Calculated properties

decomposition of adsorbed Zn(C2H5)2 to adsorbed Zn(C2H5) and adsorbed C2H5 on Mo(110) with 5.3 preadsorbed I atoms per nm² (1.12 nm² cell) was studied in r2SCAN+rVV10//rev-vdW-DF2 (remark: the same calculation in rev-vdW-DF2 missed its lab check on clean surfaces' barriers), where its Ea from the adsorbed reactant equals 0.17 eV, its transition-state level on the energy profile, with the gas-phase reactant as zero equals -1.02 eV and its ΔETS relative to the clean surface (gas-phase reference for both) equals 0.91 eV.
Within RPBE//rev-vdW-DF2, the bond scission of adsorbed RhCl(CO) that gives Rh(CO)* and Cl* on rhodium (100) is found to have an Ea from the adsorbed reactant of 0.31 eV.
Within optB88-vdW//rev-vdW-DF2, the elementary step H2O* ⟶ OH* + H* on an Ir(111) surface precovered with hexafluoroacetylacetonate at 1.9 nm⁻² (1.61 nm² cell, hfac: hexafluoroacetylacetonate) (remark: the same calculation in rev-vdW-DF2 missed its lab check on clean surfaces' barriers; the layer rearranges into a higher form than its reference, and a lower one may exist) is found to have an Ea from the adsorbed reactant of 1.09 eV and an Ea of the reverse step, with the products adsorbed apart as the reference of 0.55 eV.
Within rev-vdW-DF2, the reaction CH3CH2OH* → CH3CHOH* + H* on Ru(0001) precovered with 5.9 CH3 per nm² (1.02 nm² cell) (remark: this method missed its lab check on clean surfaces' barriers) is found to have an Ea from the adsorbed reactant of 0.82 eV, an Ea of the reverse step, with the products adsorbed apart as the reference of 0.85 eV and a transition-state level on the energy profile, with the gas-phase reactant as zero of 0.34 eV.
the reaction Cu(Me-amd)* → Cu(CH3NC(CH3)NCH2)* + H* on Al-terminated θ-CuAl2(001) precovered with 2.7 CH3CH(CH2)CH3 per nm² (1.46 nm² cell, Me-amd: N,N'-dimethylacetamidinate) was studied in optB88-vdW//rev-vdW-DF2 (remark: the same calculation in rev-vdW-DF2 missed its lab check on clean surfaces' barriers; the surface itself rearranges; the layer rearranges into a higher form than its reference, and a lower one may exist; the search may have missed a lower arrangement of the layer), where its Ea from the adsorbed reactant equals 0.93 eV, its transition-state level on the energy profile, with the gas-phase reactant as zero equals -3.67 eV and its ΔETS relative to the clean surface (gas-phase reference for both) equals 0.18 eV.
the surface reaction SiH4(ad) → SiH3(ad) + H(ad) on the Si termination of tetragonal WSi2(112) in the presence of preadsorbed Si (7.2 atoms per nm²) (1.24 nm² cell) was studied in rev-vdW-DF2 (remark: this method missed its lab check on clean surfaces' barriers), where its Ea from the adsorbed reactant equals 0.72 eV, its transition-state level on the energy profile, with the gas-phase reactant as zero equals 0.43 eV and its ΔETS relative to the clean surface (gas-phase reference for both) equals 0.20 eV.
the reaction Hf(cyclo[CCHCHCHCH])(Cp)* → Hf(Cp)* + cyclo[CCHCHCHCH]* on Hf/N-terminated HfN(100) was studied in RPBE//rev-vdW-DF2 (remark: DFT didn't follow the whole path), where its Ea from the adsorbed reactant equals 1.49 eV.
SiH3Cl* → SiH3* + Cl* on I-precovered, Si-terminated TaSi2(10-12) (6.5 I/nm²) (1.53 nm² cell) was studied in RPBE//rev-vdW-DF2 (remark: the surface itself rearranges; an adsorbed state may be short-lived; the barrier may be far too high, as the path may not begin at the reactant's lowest pose; the search may have missed a lower arrangement of the layer; the reactant is unbound in this method, so this means little), where its Ea from the adsorbed reactant equals 2.79 eV.
Si3H8* → SiH3SiHSiH3* + H* on O-precovered, Si-terminated Mo3Si(110) (17.0 O/nm²) (1.35 nm² cell) was studied in rev-vdW-DF2 (remark: this method missed its lab check on clean surfaces' barriers; the surface itself rearranges; the layer rearranges into a lower form than its reference; an adsorbed state may be short-lived; it may split as it lands; the layer has a lower arrangement that the search missed; the saddle has no imaginary mode on a rigid slab; counts from the reactant's rearranged layer; the top may be too high, as its layer is in a higher form than the reactant's; the search may have missed a lower arrangement of the layer; may include a further rebuilding of the surface), where its Ea from the adsorbed reactant equals 1.50 eV.
bond scission in Ti(CH3)Cl3* yielding Ti(CH2)Cl3* + H* on TiSi2(111) (Strukturbericht C54, Si-terminated, 8.8 preadsorbed Si* per nm²) (1.36 nm² cell) was studied in rev-vdW-DF2 (remark: this method missed its lab check on clean surfaces' barriers; only an estimate, as no saddle converged), where its Ea from the adsorbed reactant equals 0.88 eV and its transition-state level on the energy profile, with the gas-phase reactant as zero equals 0.39 eV.
the reaction Ni(tmeda)Cl2* → Ni(CH3N(CH3)CH2CHN(CH3)CH3)Cl2* + H* on Al/Ni-terminated NiAl(110) precovered with 7.3 CH3 per nm² (1.64 nm² cell, tmeda: tetramethylethylenediamine) was studied in r2SCAN+rVV10//rev-vdW-DF2 (remark: the same calculation in rev-vdW-DF2 missed its lab check on clean surfaces' barriers; may be bound too weakly, as this method favours another spin), where its Ea from the adsorbed reactant equals 3.22 eV, its transition-state level on the energy profile, with the gas-phase reactant as zero equals 2.24 eV and its ΔETS relative to the clean surface (gas-phase reference for both) equals 1.42 eV.
the dissociation of adsorbed SiH3N(CH3)2 into adsorbed SiH2N(CH3)2 and H on N(CH3)2-precovered Co/Si-terminated CoSi(100) (3.4 N(CH3)2/nm²) (1.17 nm² cell) was studied in rev-vdW-DF2 (remark: this method missed its lab check on clean surfaces' barriers; the layer rearranges into a higher form than its reference, and a lower one may exist; it may split as it lands), where its Ea from the adsorbed reactant equals 0.04 eV.
Within rev-vdW-DF2, the elementary step SiH3CH3* → SiH2CH3* + H* on NiSi(111) (Ni/Si termination) precovered with 1.9 cyclopentadienyl (Cp) per nm² (1.54 nm² cell) (remark: this method missed its lab check on clean surfaces' barriers; an adsorbed state may be short-lived) is found to have an Ea from the adsorbed reactant of 0.23 eV.
Within optB88-vdW//rev-vdW-DF2, the reaction (Cp)* → cyclo[CCHCHCHCH]* + H* on Ni-terminated δ-Ni2Si(100) (axes b < a < c) precovered with 15.3 Si per nm² (1.05 nm² cell) (remark: the same calculation in rev-vdW-DF2 missed its lab check on clean surfaces' barriers; the surface itself rearranges; the barrier may be too high, as the path starts above the reactants' lowest state) is found to have an Ea from the adsorbed reactant of 1.65 eV.
Within RPBE//rev-vdW-DF2, the elementary step SiI3CH2CHCH2* → SiI2CH2CHCH2* + I* at the Co/Si-terminated (110) surface of CoSi2 is found to have an Ea from the adsorbed reactant of 0.65 eV and a transition-state level on the energy profile, with the gas-phase reactant as zero of 0.66 eV.
Within rev-vdW-DF2, the MoSi2(110) surface step SiHBr3(a) → SiBr3(a) + H(a) (tetragonal phase, Mo/Si-terminated) (remark: this method missed its lab check; it probably has a faster way to split; the saddle is mainly another motion than the bond's breaking) is found to have an Ea from the adsorbed reactant of 0.30 eV and a transition-state level on the energy profile, with the gas-phase reactant as zero of -2.11 eV.
Within r2SCAN+rVV10//rev-vdW-DF2, the elementary step SiCl2* + * → SiCl* + Cl* on Mo5Si3(110) with Si termination (remark: the same calculation in rev-vdW-DF2 missed its lab check) is found to have an Ea from the adsorbed reactant of 0.87 eV and a transition-state level on the energy profile, with the gas-phase reactant as zero of -2.01 eV.
Within optB88-vdW//rev-vdW-DF2, the reaction cyclo[C(CH2CH3)CH2CH2CHCH]* → EtCpH* + H* on Al/Ru-terminated RuAl(110) (EtCpH: 1-ethylcyclopentadiene) (remark: the same calculation in rev-vdW-DF2 missed its lab check) is found to have an Ea from the adsorbed reactant of 0.27 eV.
the reaction Al(acac)Cl2* → AlCl2* + acac* on Al/Cu-terminated η2-CuAl(001) (axes b < c < a) (acac: acetylacetonate) was studied in RPBE//rev-vdW-DF2 (remark: the saddle has no imaginary mode on a rigid slab; the barrier may be too low, as DFT didn't follow the whole path), where its Ea from the adsorbed reactant equals 1.39 eV and its transition-state level on the energy profile, with the gas-phase reactant as zero equals 0.90 eV.